First-principles data

[optB88-vdW on rev-vdW-DF2 geometries] bare (101̄0)-oriented AlN surface, ordered monolayer of the phosphonic acid C12H24F3O3P (R-PO(OH)2 → RPO3H* + H*, R = 12,12,12-trifluorododecyl, H* on a surface anion) (remark: not checked against measurements; a small difference, which magnifies errors; at one density or more, protons moved, so the layer isn't quite the equation's product; at one density or more, the molecules pull a cation off the surface, and may etch it): differential reaction energy per molecule from 3.24 to 4.32 molecules/nm² (negative = favorable) = -4.5 eV
[r2SCAN] additional C atom in a-Ru₇₀Ta₃₀, in one cell, at the highest saddle of the easiest endless path, with nearby atoms Ru 1.97, Ru 2.05, Ru 2.08, Ta 2.13, Ru 2.15, Ru 2.36 Å away (remark: a learned potential made the glass; no mode is imaginary here, as the unstable one also moves the host): lowest of the three C vibrational frequencies with host atoms fixed = 202 1/cm, ν2 of C (fixed host, ν1 ≤ ν2 ≤ ν3) = 532 1/cm, frequency of the highest of three localized C vibrations with the host held fixed = 682 1/cm
[harmonic transition-state theory on rev-vdW-DF2] reaction Rh(C2H4)2(acac)* → Rh(C2H4)2* + acac* on Rh(111) precovered with 11.4 Al per nm², 1.57 nm² cell, acac: acetylacetonate (remark: this method missed its lab check on clean surfaces' barriers; the layer has a lower arrangement that the search missed; the surface itself rearranges; the search may have missed a lower arrangement of the layer; may be too fast, as any rise to the separated fragments isn't counted): base-10 logarithm of the reactive sticking coefficient at 300 °C = 0.0
[r2SCAN] baddeleyite-type hafnium oxide, Ti(Hf)–Mg(Hf) pair, spin magnetic moments of 0 and 1 μB in charge states -2 and -3, respectively (remark: the pair isn't bound at some charges; this method missed its lab check): (3−/2−) CTL above the VBM = 3.91 eV, (3−/2−) CTL below the CBM = 0.67 eV
[ωB97X-D3(BJ)] encounter complex of HfF₄ and (CH₃)₃CNH₂ in the gas-phase protolysis yielding Hf((CH₃)₃CNH)F₃ and HF, 2S+1 = 1: entropy with respect to the infinitely separated reactants (298 K, 1 bar) = -155.4 J/(mol K), Hirshfeld charge of the first reactant fragment = -0.28 e
[RPBE-D3//r2SCAN+rVV10] BCl3 adsorbed on bare tetragonal SrTiO3(001), TiO2-ended, coverage 0.83 per nm², intact (remark: not checked against measurements; the real surface's reconstruction is left out): ΔE_ads (negative means binding) = -2.05 eV
[PBEsol on r2SCAN geometries] WC (tungsten carbide) [P6̄m2], Sb diffusion via vacancies, replacing carbon, with a carbon-site vacancy as its partner (remark: not checked against measurements): impurity–vacancy binding energy (positive if attractive) = 0.22 eV
[r2SCAN ΔSCF on r2SCAN+rVV10 geometries] Si₀.₅Ge₀.₅(100) surface with OH bound to the Si atom and H to the Ge atom of each dimer, on alternating sides of the row, Cl atom (in Cl3Ti; bonded to Ti; accepting an H bond from O; one of 3 alike) of the adsorbed product of the step O-H* + TiCl4 → O-TiCl3* + HCl, coverage = 0.82/nm2 (remark: not checked against measurements; one random arrangement of the alloy; the product may have lower forms): initial-state contribution to the Cl 2p3/2 core-level shift relative to Cl bonded to Ti in gas-phase TiCl₄ = -0.65 eV